DFT results

BeGeN2 (P3m1) | r2SCAN+rVV10 | ρ: 5.36 g cm⁻³ | ΔE vs. competing phases: 351 meV/atom | cohesive energy: 4.84 eV/atom
TiTaVCr3 (R3m) | r²SCAN | ρ: 8.76 g cm⁻³ | ΔE vs. competing phases: 42 meV/atom | cohesive energy: 4.64 eV/atom | DOS at the Fermi level: 0.45 per eV per atom